Calculated properties

- Mg7Si8O22F2 (Pnnm): r2SCAN + SOC spin-orbit-induced spin splitting in the valence band 0.00 meV, α (VB spin splitting) 0.00 eV Å, conduction-band spin splitting 0.00 meV, conduction-band spin-splitting coefficient α 0.00 eV Å
- protactinium arsenide (PaAs₂) (P4/nmm): r²SCAN free-carrier plasma frequency 3.83 eV, r.m.s. Fermi speed 4.72 ×10⁵ m/s, product of resistivity and mean free path 17.3 ×10⁻¹⁶ Ω m², smallest intraband plasma frequency 1.44 eV, maximum plasma frequency 4.58 eV, ρλ product along the best axis 12.5 ×10⁻¹⁶ Ω m²
- Bi25FeO40 (P23): r2SCAN+U formation enthalpy -1.4 eV/atom
- nickel gallium boride (Ni₃GaB) (P6₃/mmc): r²SCAN width of the hyperbolic region 0.00 eV, average interband ε₂ between 800 and 2500 nm 35
- In₂MnSbSe₆ (C2/c): HSE computed band gap in one spin channel 1.78 eV
- C₆H₃₄B₂₀N₂O₂ (P1̄): HSE computed direct gap E_g^dir 3.96 eV, computed band gap with SOC 3.90 eV
- GdYO₄H₂ (Pm): r²SCAN formation energy relative to the convex hull 1 meV atom⁻¹, cohesive energy of the solid 5.84 eV/atom, theoretical density 5.72 g/cm3
- palladium copper antimonide (Pd₄Cu₃Sb) (Pmma): r²SCAN unscreened Drude ħω_p 4.56 eV, lowest of the three principal unscreened plasma energies 4.38 eV, −Re(ε)/Im(ε) at a wavelength of 633 nm 0.43, absorptance averaged over the solar spectrum in the opaque limit 37 %, luminous transmittance T_lum for a 10 nm thin film 29 %, width of the hyperbolic region 0.00 eV
- Ti3V3Au2 (R32): r²SCAN DOS(E_F) (with SOC) 0.49 per eV per atom
- C₇H₅N₃O (P2₁/c): r2SCAN+rVV10 shortest H–O bond length 1.05 Å, shortest C–H bond length 1.08 Å, shortest C–N bond length 1.16 Å, C–C nearest-neighbor distance 1.38 Å
- Cu₂Bi₂YO₄Se₂ (I4/mmm): r²SCAN 400–700 nm absorption cross section per volume of a sphere in water in the small-particle limit 5.8 μm²/μm³, 700–1350 nm absorption cross section per volume of a sphere in water in the small-particle limit 7.7 μm²/μm³
- rhodium tin germanide (Rh₂SnGe) (Pmmn): r²SCAN absorptive part of the interband relative permittivity at 3 eV 10, absorptive part of the interband relative permittivity at 5 eV 12
- Tl₃BS₄ (C2): r2SCAN+rVV10 formation enthalpy -0.4 eV/atom
- K₂C₄O₂S₂·2H₂O (P2₁/c): r2SCAN+rVV10 electron density-of-states effective mass 2.1 m0, effective density of states for electrons at room temperature 7.5e+19 per cm³, spacing of the two lowest CBs 0.32 eV, hole effective mass m_h* 0.91 m0, m_h* (DOS) 1.6 m0, VB effective density of states at room temperature 4.9e+19 per cm³
- sodium scandium vanadium oxide (Na₃Sc₃VO₈) (R3̄m): r2SCAN+U vanadium site moment 0.82 μB
- RuN₃H₆OCl₃ (P2₁/c): r2SCAN+rVV10 conduction-band effective mass 8.20 m0
- Ta₂Cr₃Mn intermetallic (R3̄m): r²SCAN theoretical density 11.6 g/cm3
- cesium rubidium iodide (CsRbI₂) (P4/mmm): r2SCAN+rVV10 formation energy relative to the convex hull 3 meV atom⁻¹, cohesive energy of the solid 2.88 eV/atom, theoretical density 4.44 g/cm3, DFT+SOC formation energy -1.740 eV/atom
- RhCu₂Au intermetallic (P4/mmm): r²SCAN electronic DOS at the Fermi energy 0.77 per eV per atom
- ZrNiCu (Cmcm): r²SCAN absorptive part of the interband relative permittivity at 0.5 eV 50, absorptive part of the interband relative permittivity at 0.75 eV 43, absorptive part of the interband relative permittivity at 1 eV 36, absorptive part of the interband relative permittivity at 1.25 eV 34, absorptive part of the interband relative permittivity at 1.5 eV 26, absorptive part of the interband relative permittivity at 2 eV 19
- Li3NbO4 (C2/m): r²SCAN stiffness coefficient c44 84.5 GPa, stiffness coefficient c55 68.4 GPa, stiffness coefficient c66 19.4 GPa, stiffness coefficient c15 26.5 GPa, stiffness coefficient c25 22.5 GPa, stiffness coefficient c35 5.5 GPa
- NaH₃As₂O₇ (C2/m): r²SCAN number of electrons in occupied 1s states per H atom 0.3, occupied H 1s band centre relative to the VBM -6.23 eV, number of electrons in occupied 4s states per As atom 0.6, occupied As 4s band centre relative to the VBM -9.23 eV, number of electrons in occupied 4p states per As atom 1.2, occupied As 4p band centre relative to the VBM -5.07 eV
- rubidium copper manganese bromide (Rb₃Cu₂MnBr₈) (P3̄m1): r2SCAN+U+rVV10 cell volume per atom 31 Å^3/atom
- Ta3Mo2Rh (Cmmm): r²SCAN absorptive part of the interband relative permittivity at 0.5 eV 64, absorptive part of the interband relative permittivity at 0.75 eV 46, absorptive part of the interband relative permittivity at 1 eV 43, absorptive part of the interband relative permittivity at 1.25 eV 42, absorptive part of the interband relative permittivity at 1.5 eV 41, absorptive part of the interband relative permittivity at 2 eV 38
- La₄SbPTe₂ (P2/m): r2SCAN+rVV10 free-carrier plasma frequency 3.21 eV, r.m.s. Fermi speed 5.33 ×10⁵ m/s, product of resistivity and mean free path 26.7 ×10⁻¹⁶ Ω m², smallest intraband plasma frequency 3.02 eV, maximum plasma frequency 3.31 eV, ρλ product along the best axis 25.4 ×10⁻¹⁶ Ω m²
- RhGeO4 (Cmmm): r²SCAN average Rh Bader charge 1.71 e, average Ge Bader charge 2.55 e, average O Bader charge -1.07 e
- SrMg₈Ir₄ intermetallic (I4/mmm): r²SCAN average volume of strontium atoms by Bader partitioning 18.9 Å^3, average volume of magnesium atoms by Bader partitioning 7.6 Å^3, average volume of iridium atoms by Bader partitioning 40.8 Å^3
- strontium actinium protactinium oxide (Sr₂AcPaO₆) (P2₁/c): r2SCAN shifted to the HSE06 gap long-wavelength refractive index 1.89, high-frequency dielectric constant ε_∞ 3.56, RI at 589 nm 1.92, long-wavelength birefringence 0.027, birefringence at 589 nm 0.028, Abbe number 46
- rubidium cobalt gold oxide (Rb₂CoAuO₄) (Amm2): r2SCAN+U average spin moment per Co atom including induced moments 2 μB
- KReH2Br8 (P-1): r2SCAN+rVV10 average spin moment per Re atom including induced moments 2 μB
- calcium zinc fluoride (CaZnF₅) (C2/c): r²SCAN average volume of calcium atoms by Bader partitioning 11.7 Å^3, average volume of zinc atoms by Bader partitioning 7.3 Å^3, average volume of fluorine atoms by Bader partitioning 15.9 Å^3
- Ba5Mg19Si12 (P-62m): r²SCAN formation enthalpy -0.3 eV/atom